Calculated properties

Cs2NaTa3O9 in P-3m1 / PBEsol (remark: without LO-TO splitting) / maximum zone-center phonon frequency (no LO-TO splitting) 833 cm-1
UAu<sub>4</sub>Al in F-43m / MACE-MPA-0 (machine-learned potential) / lowest zone-center optical phonon frequency (negative if imaginary) -42.91 cm-1
Ca2SnSiP4 in I-4 / SOGGA11 (remark: doubtful: it relaxed to a cell whose proportions differ from the given one's by over 8%) / formation enthalpy -0.65 eV per atom
Sn<sub>2</sub>SiGeO<sub>8</sub> in I-4m2 / EV93 / ε<sub>∞</sub> (isotropic average) 3.902 / directionally averaged long-wavelength refractive index 1.975
TbPtC<sub>2</sub> in Amm2, +2% uniaxial strain along [100] / PBEsol / total magnetic moment per atom 1.44 Bohr magnetons per atom
TiCr<sub>2</sub>NbO<sub>8</sub> in C222, at 4.5 GPa / r2SCAN / cell volume per atom 11.2 Å³ per atom
CaGa in Pnma / HSE06 / density of states within about 0.2 eV of the Fermi energy 0.430 states/eV per atom / Voigt–Reuss–Hill shear modulus 27.03 GPa / Young's modulus E in the Hill approximation 65.70 GPa / Hill-averaged Poisson ratio 0.215 / longitudinal wave velocity of the polycrystalline aggregate 4.689 km/s / speed of sound (shear waves, polycrystal) 2.825 km/s
Sc<sub>2</sub>Rh<sub>4</sub>Zn<sub>2</sub>B in I4/mmm / MACE-MPA-0 (machine-learned potential) / C44 11.26 GPa / Hill-averaged Poisson ratio 0.399
Ba2Mg4GaSn3 in P-4m2, +0.5% uniaxial strain along [001] / r2SCAN / cell volume per atom 28.4 Å³ per atom
ZrNbSe<sub>2</sub>Te<sub>2</sub> in P3m1 / HISS / theoretical electronic band gap 0.00 eV
Ga<sub>2</sub>SSe<sub>2</sub> in R3m / rVV10 / cell volume per atom 21.7 Å³ per atom
AgCuAl<sub>2</sub>Te<sub>4</sub> in I-4 / HSE06 (remark: doubtful: it includes the strain energy of another functional's geometry) / formation enthalpy -0.49 eV per atom
KBaAs in F-43m / CAM-B3LYP / theoretical electronic band gap 3.95 eV
NiVO<sub>4</sub> in P2/c / PBEsol / cell volume per atom 9.1 Å³ per atom
NbWPtCu in Pmm2, at 16 GPa / r2SCAN+D3(BJ)-ATM / density of states within about 0.2 eV of the Fermi energy 0.609 states/eV per atom / average electron speed at the Fermi level 4.316 10⁵ m/s
Sr<sub>2</sub>Cu<sub>2</sub>TiSe<sub>5</sub> in C2/m / optPBE-vdW / density of states within about 0.2 eV of the Fermi energy 0.237 states/eV per atom
Ti5Nb4Al in P4/mmm / r2SCAN+SOC / density of states within about 0.2 eV of the Fermi energy 1.630 states/eV per atom
ordered PbSe<sub>0.25</sub>S<sub>0.75</sub> in Cmmm / SevenNet-0 (machine-learned potential) / cell volume per atom 27.8 Å³ per atom
Na2TlFeO4 in P2/m / MACE-MPA-0 (machine-learned potential) / cell volume per atom 12.6 Å³ per atom
RbHgBr<sub>3</sub> in Pm-3m, on the lattice of CsHgBr3 / PBEsol / density of states within about 0.2 eV of the Fermi energy 0.178 states/eV per atom
AgGaClBr<sub>3</sub> in P1 / r2SCAN / Voigt–Reuss–Hill shear modulus 3.45 GPa / Young's modulus E in the Hill approximation 9.08 GPa / Hill-averaged Poisson ratio 0.314 / longitudinal wave velocity of the polycrystalline aggregate 1.809 km/s / speed of sound (shear waves, polycrystal) 0.942 km/s
SrNiO<sub>3</sub> in P6<sub>3</sub>mc, -0.75% biaxial strain in the (11-20) plane / SCAN0 / theoretical electronic band gap 4.09 eV
W<sub>2</sub>VTaS<sub>8</sub> in Imm2 / HSEsol / largest atomic spin magnetic moment 1.445 μ_B
Cs<sub>4</sub>RbKBi<sub>2</sub> in P-62m / N12 (remark: doubtful: it includes the strain energy of another functional's geometry) / total energy with respect to the P-6m2-ordered phase -0.833 meV per atom
MgBeZn2O4 in I-42m / PBEsol / CBM effective mass 0.29 m0
Mg<sub>3</sub>CrO<sub>6</sub> in R3 / OFR2 / energy at which optical absorption first reaches 10 per micrometre 1.032 eV / optical reflectivity at a wavelength of 589 nm 45.87 % / refractive index n (λ = 589 nm) 2.385 / absorption index k at 589 nm 2.483 / refractive index n (λ = 193 nm) 1.407 / absorption index k at 193 nm 0.801
tetragonal SrZrO<sub>3</sub> in I4/mcm, at 6 GPa / LDA / CBM effective mass 0.71 m0
Ca3In4O9 in R32 / LAK / CBM effective mass 0.33 m0
Sn<sub>2</sub>H<sub>2</sub>Cl<sub>4</sub> in P2<sub>1</sub>/c, at 1.5 GPa / DD-RSH-CAM / theoretical minimum direct band gap 5.425 eV
Fe<sub>2</sub>NiAl<sub>3</sub> in P4/mmm / rSCAN / density of states within about 0.2 eV of the Fermi energy 0.719 states/eV per atom / spin polarization P close to the Fermi level -65.37 % / largest atomic spin magnetic moment 0.579 μ_B
Ti<sub>3</sub>GeN<sub>2</sub> in P6<sub>3</sub>/mmc / MS0 (remark: doubtful: it includes the strain energy of another functional's geometry) / formation enthalpy -1.44 eV per atom
Li<sub>2</sub>Ga<sub>2</sub>SiS<sub>6</sub> in Cc, on the lattice of Li2In2SiS6 / PBEsol / bulk modulus B 24 GPa